Pd8Ca3Ba (space group P3m1), neutral palladium vacancy (site 1 of 4), 36-atom simulation cell
functional: PBEsol
mean density of states in a window of roughly ±0.4 eV centred on EF: 0.405 states/eV per atom